Computed values

CuGaO4Sn2 (space group C2/m), [001] axis strained uniaxially by +3% by HSE (remark: without LO-TO splitting) => highest zone-center phonon 641 cm⁻¹
BeHg3S4 (space group I-42m), biaxially strained by +0.5% in the (001) plane by r²SCAN (remark: without LO-TO splitting) => highest zone-center phonon 486 cm⁻¹
MgZnO2 (space group P4/mmm), -1.5% uniaxial strain along [110] by GGA-PBEsol (remark: without LO-TO splitting) => highest zone-center phonon 491 cm⁻¹
FeGaMn2 (space group F-43m), biaxially strained by -1% in the (001) plane by r²SCAN (remark: without LO-TO splitting) => highest zone-center phonon 284 cm⁻¹
S2Te2TiW (space group P-6m2), [11-20] axis strained uniaxially by +2% by r²SCAN+rVV10 (remark: without LO-TO splitting) => highest zone-center phonon 367 cm⁻¹
B4Ir2Ta (space group Immm), keeping the TaCo2B4 lattice by GGA-PBEsol (remark: without LO-TO splitting) => highest zone-center phonon 968 cm⁻¹
Se2Ti (space group P4_2/mnm) by PET-OMAD-S (machine-learned potential) (remark: without LO-TO splitting) => highest zone-center phonon 327 cm⁻¹
hexagonal SnTi3 by optB88-vdW (remark: without LO-TO splitting) => highest zone-center phonon 257 cm⁻¹
A15 PtTi3 by r²SCAN (remark: without LO-TO splitting) => highest zone-center phonon 308 cm⁻¹
CuAsTe (space group P-3m1) by GGA-PBEsol (remark: without LO-TO splitting) => highest zone-center phonon 245 cm⁻¹
SrSnNb2O8 (space group C2/m) by HSE (remark: without LO-TO splitting) => highest zone-center phonon 936 cm⁻¹
Bi4Ga4HgTe (space group R3m) by GGA-PBEsol (remark: without LO-TO splitting) => highest zone-center phonon 192 cm⁻¹